Computed values

With SCAN+rVV10, we obtain for the orthorhombic NiSbAs (0 1 0) surface [Pmn21] (film 9.8 angstroms in thickness) (remark: doubtful) an electron work function of 4.6 eV.

With TASK, we obtain for trigonal SrPbZn2O2S2 [P3m1] a calculated band gap of 3.7 eV.

With DSH, we obtain for Mg on the Li site (site 2 of 2) in Föppl-structure lithium peroxide (1 of 16 replaced) a calculated occupied-unoccupied gap of 1.409 eV, a total spin moment per cell of 1 Bohr magnetons and a largest atomic spin magnetic moment of 0.139 Bohr magnetons.

With r²SCAN, we obtain for Sn on the Mg site in double perovskite MgLa2GeO6 (1 of 4 replaced) a ΔE_sub of 6.9 eV.

With GGA-PBEsol, we obtain for an atomically thin sheet of magnesium tin oxide MgSn3O4 a calculated band gap of 0.8 eV.

Calculations on a neutral S monovacancy (site 2 of 4) in monoclinic cesium indium sulfide CsIn5S8 [C2/m] (28-atom cell, μi = μi(pure element)) with r²SCAN yield a defect formation enthalpy ΔHf of 2.3 eV.

Calculations on a neutral In-on-Ba antisite in tetragonal intermetallic BaZnIn3 [I4mm] (25-atom supercell) with MS0 yield a density of states within about 0.4 eV of the Fermi energy of 0.382 states/eV per atom.

With mBEEF, we obtain for a neutral Pt-on-Hf antisite (4-fold site) in Hf5Pt3 [I4/mcm] (32-atom cell, Hf-rich) (remark: doubtful: it includes the strain energy of another functional's geometry) a defect formation enthalpy ΔHf of 2.2 eV.

Calculations on Si13C [Imm2] with AM05 yield an E_form of 0.1 eV per atom.

With r²SCAN, we obtain for the tetragonal Tl2ZnSiTe4 (1 0 0) surface [I-42m] (film 8.3 angstroms in thickness) a surface energy γ of 0.2 J m-2.

With GGA-PBEsol, we obtain for Y on the Sr site in orthorhombic strontium palladium silicide SrPd4Si [Pmma] (1 of 4 replaced) a density of states within about 0.4 eV of the Fermi energy of 0.335 states/eV per atom.

Calculations on the monoclinic intermetallic Rh2Cu5 (1 1 0) surface [C2/c] (film 8.3 angstroms in thickness) with HSE yield a calculated band gap of 0.0 eV.